Compound & Symmetry & System & Theory & Remark & Result \\
\hline
non-crystalline InGaZnO4 & - & In atom (bonded to 6 O; 3.90 Å from the defect) at interstitial H (charge +1; as a hydroxyl; nearest metals Ga at 2.3 Å, Zn at 2.5 Å, Zn at 2.5 Å, In at 2.6 Å and Zn at 2.7 Å) & r2SCAN meta-GGA & not checked against measurements; a learned potential made the glass; without the cell's charged background, about 0.2 eV higher per unit of positive charge; with the core hole its sign may differ & In 1s BE shift (initial state only) vs. mean In BE of the defect-free film -0.29 eV; In 1s binding energy shift in the initial-state approximation, relative to the same atom without the defect 0.03 eV \\
gaseous IrCl3(NH2)⁻ & - & triplet, anion of: amidotrichloroiridium & ωB97X-D3(BJ) & a ground state's spin is unsure & center-to-ligand d_min(Ir–Cl) 2.287 Å; largest Ir–Cl separation between centre and ligand 2.335 Å; R_Ir–N 1.906 Å; minimum Cl-Ir-Cl angle 92 deg; largest ∠Cl–Ir–Cl 177 deg; minimum bond angle θ(Cl–Ir–N) 88 deg \\
isolated system of one neutral cobalt atom and one neutral niobium atom & - & lowest-energy electronic solution found, head-on encounter, energy as ECM & scalar-relativistic PBE0 & not checked against measurements & internuclear separation at closest approach for E = 1000 eV 0.597 Å; internuclear separation at closest approach for E = 3000 eV 0.4171 Å \\
non-crystalline Ga2O3 & - & Ga atom (neighbours O at 1.84, 1.90, 1.93 and 2.03 Å; nearest metal Ga at 3.11 Å; 1.94 Å from the defect) at an O vacancy holding one H (charge 0; as H on metal; the missing O was bonded to 3 Ga; nearest metals Ga at 1.8 Å, Ga at 1.8 Å, Ga at 1.9 Å, Ga at 3.1 Å and Ga at 3.7 Å) & HSE06 on r²SCAN geometries & a learned potential made the glass; this form is never the stable one in HSE06 & local s spin magnetization inside the PAW sphere 0.003 electrons; α minus β p-electron population in the atom's PAW sphere 0.003 electrons; net spin of d character in the atom's projector augmented-wave sphere 0.001 electrons \\
a-SiN:H ([H] = 20 at.%, cell composition Si44N62H26) & - & reaction Si-H + CH3OH → Si-OCH3 + H2 of one molecule with one Si-H bond, at one Si–H bond of length 1.48 Å chosen for a low saddle-point energy, with nearest neighbours 1 H and 3 N for the attacked atom and 1 Si for the leaving atom & r²SCAN on r²SCAN+rVV10 geometries & not checked against measurements; the glass is a bond-switching model & reactant complex energy with respect to the isolated molecule and the empty glass -0.48 eV \\
monoclinic ZrO2 & P21/c & Be migration by the interstitial mechanism, path: the lowest for long-range travel along one line, charge +2 & r2SCAN meta-GGA & not checked against measurements & minimum eigenvalue of ΔPij = Pij(saddle) − ⟨Pij(ground state)⟩, averaged over orientations, P being the elastic dipole tensor (positive for expansion) -4.9 eV; intermediate principal component of the activation elastic dipole, saddle point minus orientation-averaged ground state (positive if it expands the crystal) 3.6 eV; largest principal value of the saddle-point elastic dipole tensor relative to the orientationally averaged ground-state dipole tensor (positive for lattice expansion) 9.9 eV \\
wurtzite gallium(III) nitride & - & point defect V_Ga, charge -2, spin 1/2, about Cs symmetry, nucleus: Ga with 4 N at 1.85 to 1.98 Å, 3.86 Å from the atom with the most spin, mean of 2 alike & r²SCAN on HSE06 geometries & - & ⁶⁹Ga quadrupole coupling constant -29.2 MHz; local spin population from Voronoi analysis -0.001 electrons \\
Si(nPr)(OMe)3 adsorbed on Si(100)-(2×1), with one OH and one H on each dimer, and every OH on the same side of the row & - & coverage 0.42 per nm², intact & r²SCAN+rVV10 & - & sum of the net atomic Bader charges over the adsorbate 0.04 e; VL shift upon adsorption -0.21 eV \\
amorphous Al2O3 surface with 7.2 F atoms per nm² & - & reaction F* + HfCl4 → Cl* + HfFCl3, slab cell with a surface area of 1.11 nm² & r²SCAN+rVV10 & not checked against measurements; one patch of a glass that a learned potential made; other bonds change too; the slab has a lower form & reaction energy with the products still adsorbed, referenced to the separated reactants -1.62 eV; net reaction energy with reactants and products at infinite separation 0.01 eV; energy required to desorb the gaseous product 1.64 eV \\
rutile TiO2 & - & (101) film clamped to the lattice of SnO2, space group Pc & DFT (PBEsol) & not checked against measurements & lowest zone-centre optical mode frequency (24-atom cell, LO–TO splitting neglected) 89 cm⁻¹; highest long-wavelength optical phonon frequency (24-atom cell, no longitudinal-transverse splitting) 766 cm⁻¹ \\
monolayer WS2 with an adsorbed Al_4 cluster & - & most stable configuration found, no reaction with the surface & rev-vdW-DF2 & the same calculation in r2SCAN+rVV10 missed its lab check; the program warned about an electronic state & reaction energy for cluster(N) → cluster(N−1) + isolated adatom, all adsorbed 1.65 eV \\
HfZrO4 & P-1 & Cr on Zr's site, an ordered alloy & DD-RSH-CAM & this method missed its lab check & lowest charge state that is stable -2 e \\
the reaction AlH2Cl* → AlHCl* + H* on Al-terminated θ-CuAl2(001) & - & - & RPBE//rev-vdW-DF2 & this method puts whole depositions too far uphill & reaction energy relative to isolated adsorbed species, without coadsorbate interactions 0.02 eV \\
amorphous indium-gallium oxide (1:2 In:Ga) & - & O atom (bonded to 1 In and 2 Ga; 3.19 Å from the defect) at interstitial H (charge -1; as H on metal; nearest metals In at 1.8 Å, Ga at 2.1 Å, Ga at 3.1 Å, Ga at 3.4 Å and Ga at 3.7 Å) & LAK on r²SCAN geometries & such values missed their lab check; a learned potential made the glass; usually not the lowest form at this charge & electric quadrupole coupling constant C_Q of the O-17 nucleus 4.99 MHz \\
amorphous Al2SiO5 & - & one Ar atom, at one cell's bottleneck, in a ring of 4 Al, 2 Si and 6 O atoms, centred 1.58 Å from the nearest atom of the undisturbed glass, closest contact Ar to O 2.51 Å & r²SCAN+rVV10 & not checked against measurements; a learned potential made the glass; bonds of the glass change & permeation energy barrier ΔE_perm (top of the easiest pathway through the glass, with the free gas as zero) 3.71 eV; migration barrier from the lowest-energy site to the highest saddle point on the most favorable path through the glass 3.59 eV; zero-point contribution to the permeation barrier 0.03 eV \\
gas-phase ion-pair formation e⁻ + Ir(EtCp)(cod) → Ir(EtCp)⁻ + cod⁺ + e⁻ & - & cod: 1,5-cyclooctadiene & r²SCAN-D4//ωB97X-D3(BJ) & not checked against measurements & 0 K thermochemical threshold energy 12.35 eV \\
protonolysis reaction SiHCl3(g) + HCOOH(g) → SiCl3OCHO(g) + H2(g) & - & - & transition-state theory with Eckart tunneling on ωB97M-V//ωB97X-D3(BJ) & this method missed its lab check on rates & base-10 logarithm of the limiting high-pressure rate constant k∞ in cm³ molecule⁻¹ s⁻¹ at 100 °C -28.3; base-10 logarithm of the limiting high-pressure rate constant k∞ in cm³ molecule⁻¹ s⁻¹ at 200 °C -25.4; base-10 logarithm of the limiting high-pressure rate constant k∞ in cm³ molecule⁻¹ s⁻¹ at 300 °C -23.5; base-10 logarithm of the limiting high-pressure rate constant k∞ in cm³ molecule⁻¹ s⁻¹ at 400 °C -22.1 \\
Co(0001) (clean surface) & - & MoO2Cl2 adsorbed on a full inhibitor layer of 3-hexyne (bound by hexyne → C6H9* + ½ H2; 3.4 per nm²), less one molecule per cell,, in-plane cell area 1.47 nm², pressure of the gas 10 Pa & transition-state theory on rev-vdW-DF2//r²SCAN+rVV10 & not checked against measurements; the reference layer relaxed to a lower form; with estimated vibrations & log10 θeq of the intact molecule at 400 °C, neglecting reactions 0.0 \\
N2H4 adsorbed on Ru(0001) precovered with 0.6 cymene per nm² & - & 1.59 nm² cell, cymene: p-cymene & optB88-vdW//rev-vdW-DF2 & the same calculation in rev-vdW-DF2 missed its lab check on clean surfaces; the clean surface's cell may differ in width & ΔE_ads relative to the clean surface (positive = weaker adsorption) 0.26 eV \\
fcc iridium & - & Sn_Ir–V_Ir pair, at the energy minimum of the migration path & r2SCAN meta-GGA & the same calculation in PBEsol missed its lab check & defect relaxation volume -0.4 Å^3 \\
Hf(MeCp)2Me(OMe) adsorbed on β-Si3N4(0001) with 6.0 NH2 and 6.0 NH per nm² & - & coverage 0.67 × 10¹⁴ cm⁻², molecular state & HSE06-D3//r²SCAN+rVV10 & not checked against measurements & ΔE_ads (negative means binding) -0.89 eV \\
gas-phase dissociation SeH(tBu)⁺ → SeH⁺ + tBu & - & - & ωB97M-V//ωB97X-D3(BJ) & not checked against measurements & ΔE of dissociation at 0 K 3.77 eV \\
Be-alloyed rock-salt MgO containing 8 Be in place of Mg per 16 formula units & - & stress-free, lowest-energy arrangement identified & DFT (PBEsol) & not checked against measurements; the rock-salt cell is probably only metastable; the rock-salt cell is far from its ideal form & formation energy from 0.5 MgO (rock salt) + 0.5 BeO (wurtzite) 397.7 meV per formula unit \\
the gas-phase dissociative electron attachment e⁻ + P(OH) → P⁻ + OH & - & - & CCSD(T)//ωB97X-D3(BJ) & not checked against measurements & 0 K thermochemical threshold energy 2.95 eV \\
the Σ3 (44-5)/(-2-27)[1-10] asymmetric tilt grain boundary in fcc Al & - & - & r2SCAN meta-GGA & not checked against measurements & work of separation per unit area 1.59 J m-2 \\
Cu(111) (clean surface) & - & full inhibitor layer of acetone (bound by acetone → C3H5O* + ½ H2), supercell area 1.48 nm², surface density 4.7 molecules per nm² & r²SCAN+rVV10 & the full layer is unfavourable at 200 °C and 100 Pa & maximum gap diameter in the layer after loss of its most weakly bound molecule 2.9 Å; fractional surface coverage by the molecules' van der Waals spheres 0.97; diameter of the widest gap between adsorbed molecules 0.9 Å; mean height of the topmost atoms of the molecules above the surface 4.5 Å \\
diamond-cubic germanium & - & point defect Cd_Ge, defect charge of -2 & DFT (PBEsol) & the host's gap nearly or wholly closes in this functional; sensitive to a small gap between the defect's levels & isotropic on-site force constant of Cd 8.7 eV/Å² \\
organosilicate glass (SiCOH) with CH2 as a quarter of its bridges (modelled as Si32C16O48H32) & - & reaction Si-O + HBr → Si-Br + H-O of one molecule with one Si-O bond, at one 1.62 Å bond picked as typical, with the attacked Si bonded to 4 O, and the leaving O to 2 Si at an angle of 144° to the bond & rev-vdW-DF2 on r²SCAN+rVV10 geometries & the same calculation in r2SCAN+rVV10 missed its lab check on reaction energies; the glass is a bond-switching model; the attacked bond doesn't fully break & overall reaction energy from the free gas molecule and guest-free glass to the product (negative if downhill) 0.86 eV \\
gas-phase reaction Rh(EtCp)(CO)2 → Rh(EtCp)(CO) + CO & - & - & rev-vdW-DF2//PBE0-D3(BJ) & not checked against measurements; a ground state's spin is unsure & enthalpy change for the reaction at 298 K 240.0 kJ mol⁻¹ \\
gaseous GaOI & - & name: iodooxogallium & r²SCAN-D4//ωB97X-D3(BJ) & not checked against measurements & IE_v 9.76 eV; IE_ad 9.60 eV; electron affinity E(optimized neutral) − E(optimized anion) 2.00 eV \\
gas-phase dissociation Nb(vinyl)F4⁺ → NbF4⁺ + C2H3 & - & - & ωB97M-V//ωB97X-D3(BJ) & not checked against measurements & ΔE of dissociation at 0 K 1.18 eV \\
gaseous ZnCl(OSiH3) & - & name: chloro(siloxo)zinc & ωB97M-V without VV10//ωB97X-D3(BJ) & not checked against measurements & static electronic polarizability (αxx + αyy + αzz)/3 9.78 Å^3 \\